{"compound": "Ga5Al3As4Sb4", "space_group": "Cm", "system": "neutral As vacancy (site 2 of 4), 32-atom cell, from the pure elements", "method": "GGA-PBEsol", "remark": "doubtful", "formation energy [eV]": 2.82}
{"compound": "tetragonal magnesium cadmium zinc selenide (Mg2CdZn2Se5)", "space_group": "I-4m2, No. 119", "system": "neutral missing selenium atom (next to 2 Cd and 2 Zn), 30 atoms per supercell, pure elements as reference", "method": "DFT-LDA", "remark": "doubtful: it includes the strain energy of another functional's geometry", "formation energy [eV]": 3.06}
{"compound": "tetragonal intermetallic Sc2HfPt9", "space_group": "P4/mmm, No. 123", "system": "neutral hafnium antisite on the scandium site, 24 atoms per supercell, pure elements as reference", "method": "PET-MAD-S 1.6 (machine-learned potential)", "formation energy [eV]": -0.13}
{"compound": "cubic intermetallic HfTiFeIr", "space_group": "F-43m, No. 216", "system": "neutral hafnium antisite on the iridium site, 32 atoms per supercell, pure elements as reference", "method": "SCAN+rVV10", "remark": "doubtful: it includes the strain energy of another functional's geometry", "formation energy [eV]": 4.31}
{"compound": "monoclinic Bi1 Sc4 Se1 Te2", "space_group": "P2/m, No. 10", "system": "neutral bismuth antisite on the scandium site (next to 2 Bi, 1 Se and 3 Te), 32 atoms per supercell, pure elements as reference", "method": "r²SCAN", "formation energy [eV]": 3.44}
{"compound": "shandite-type Pd3Tl2S2", "system": "neutral missing sulfur atom, 28 atoms per supercell, pure elements as reference", "method": "HSE", "remark": "doubtful: it includes the strain energy of another functional's geometry", "formation energy [eV]": 2.05}
{"compound": "rhombohedral indium gallium arsenide (InGaAs2)", "space_group": "R3, No. 146", "system": "neutral arsenic interstitial, 32 atoms per supercell, pure elements as reference", "method": "GGA-PBEsol", "formation energy [eV]": 1.99}
{"compound": "tetragonal intermetallic Sc2PdAu", "space_group": "P4/mmm, No. 123", "system": "neutral gold antisite on the scandium site, 32 atoms per supercell, pure elements as reference", "method": "SOGGA11", "remark": "doubtful: it includes the strain energy of another functional's geometry", "formation energy [eV]": 0.59}
{"compound": "hexagonal intermetallic Sc2PdGa3", "space_group": "P6_3/mmc, No. 194", "system": "neutral interstitial hydrogen atom, 36 atoms per supercell, pure elements as reference", "method": "r²SCAN", "formation energy [eV]": 0.36}
{"compound": "cubic Ba2AlTaO6 (barium aluminum tantalate)", "space_group": "Fm-3m, No. 225", "system": "neutral tantalum antisite on the aluminum site, 40 atoms per supercell, pure elements as reference", "method": "r²SCAN", "formation energy [eV]": 2.36}
{"compound": "monoclinic intermetallic PdCu4", "space_group": "C2/m, No. 12", "system": "neutral missing palladium atom, supercell of 30 atoms, under palladium-rich conditions", "method": "HSE", "remark": "doubtful: it includes the strain energy of another functional's geometry", "formation energy [eV]": 1.45}
{"compound": "ZrTa2Nb3", "space_group": "P4/mmm", "system": "neutral Zr vacancy, 24-atom cell, from the pure elements", "method": "GGA-PBEsol", "formation energy [eV]": 3.13}
{"compound": "CdFe2O4", "space_group": "I41/amd", "system": "neutral Fe vacancy, 28-atom cell, from the pure elements", "method": "r²SCAN", "remark": "doubtful", "formation energy [eV]": 5.10}
{"compound": "monoclinic manganese copper oxide (MnCu2O5)", "space_group": "C2/m, No. 12", "system": "neutral manganese antisite on the copper site (4-fold site), 32 atoms per supercell, pure elements as reference", "method": "GGA-PBEsol", "remark": "doubtful", "formation energy [eV]": -2.90}
{"compound": "tetragonal intermetallic NiCu4", "space_group": "I4/mmm, No. 139", "system": "neutral missing copper atom (next to 8 Cu and 4 Ni), supercell of 25 atoms, under nickel-rich conditions", "method": "GGA-PBEsol", "formation energy [eV]": 1.54}
{"compound": "monoclinic intermetallic Ag6Al5", "space_group": "Cm, No. 8", "system": "neutral missing aluminum atom (next to 4 Ag and 8 Al), supercell of 33 atoms, under aluminum-rich conditions", "method": "GGA-PBEsol", "formation energy [eV]": 0.78}
{"compound": "orthorhombic tantalum niobium molybdenum sulfide (TaNb2MoS8)", "space_group": "Pmm2, No. 25", "system": "neutral missing niobium atom (site 1 of 2), 24 atoms per supercell, pure elements as reference", "method": "PET-MAD-S 1.6 (machine-learned potential)", "remark": "doubtful: it includes the strain energy of another functional's geometry", "formation energy [eV]": 5.98}
{"compound": "trigonal Ga8 S5 Se3", "space_group": "P3m1, No. 156", "system": "neutral sulfur antisite on the selenium site (site 3 of 3), 48 atoms per supercell, pure elements as reference", "method": "r2SCAN-L", "remark": "doubtful: it includes the strain energy of another functional's geometry", "formation energy [eV]": -0.32}
{"compound": "Ni2Zn3Sn2", "space_group": "P63/mmc", "system": "neutral Ni vacancy (8-fold site), 42-atom cell, from the pure elements", "method": "GGA-PBEsol", "formation energy [eV]": 1.32}
{"compound": "Ca2PdAu", "space_group": "P4/mmm", "system": "neutral Au vacancy, 32-atom cell, from the pure elements", "method": "TM", "remark": "doubtful: it includes the strain energy of another functional's geometry", "formation energy [eV]": 1.21}
{"compound": "monoclinic yttrium aluminum oxide (Y4Al4O11)", "space_group": "Pm, No. 6", "system": "neutral aluminum interstitial, 38 atoms per supercell, pure elements as reference", "method": "GGA-PBEsol", "formation energy [eV]": 7.34}
{"compound": "rhombohedral intermetallic Hf2Mo3Cr", "space_group": "R-3m, No. 166", "system": "neutral missing molybdenum atom, 24 atoms per supercell, pure elements as reference", "method": "MACE-MPA-0 (machine-learned potential)", "formation energy [eV]": 2.56}
{"compound": "hexagonal Ge1 Hf4 N2 P1", "space_group": "P-6m2, No. 187", "system": "neutral interstitial helium atom, 32 atoms per supercell, pure elements as reference", "method": "r²SCAN", "formation energy [eV]": 2.97}
{"compound": "triclinic Pb4 Se3 Sn2 Te3", "space_group": "P1, No. 1", "system": "neutral interstitial copper atom, 24 atoms per supercell, pure elements as reference", "method": "HSE", "remark": "doubtful: it includes the strain energy of another functional's geometry", "formation energy [eV]": 0.99}